DFT results

Crystal & Symmetry & Functional & Remark & Energy of mixing from BeTe and BeSe in the F-43m structure [meV/atom] \\
\hline
ordered BeTe$_{0.75}$Se$_{0.25}$ & P-43m, No. 215 & PBE+D3(BJ) & doubtful: it includes the strain energy of another functional's geometry & 26.57 \\